DFT results

When V on Mg's site in MgO (space group Fm-3m) (charge +1, 2 unpaired electrons) is calculated with r2SCAN + T-matrix (remark: not checked against measurements; the defect's scattering is probably a little low; a charged defect's resonance can depend on the cell's size; leaves out scattering by the defect's spin or reorientation), the minimum resonant phonon-scattering frequency, sharp or broad, from the phase shifts δ(ω) is 13 THz.

When an H atom (of a hydroxyl; nearest O at 0.973 and 2.38 Å; its O has Ga at 1.99 Å (which has 5 O), Zn at 2.07 Å (5 O), Zn at 2.16 Å (3 O)) at interstitial H (charge -1; as a hydroxyl; nearest metals Zn at 2.5 Å, Ga at 2.5 Å, Zn at 2.6 Å, Ga at 2.8 Å and Ga at 3.0 Å) in amorphous Ga-Zn mixed oxide with a molar Ga-to-Zn ratio of 5:1 is calculated with HSE06 on r2SCAN geometries (remark: such values missed their lab check, which had only other elements; a learned potential made the glass; metals trap two of the electrons), the NQCC C_Q for ²H is 0.276 MHz and the asymmetry parameter of the nuclear quadrupole interaction is 0.03.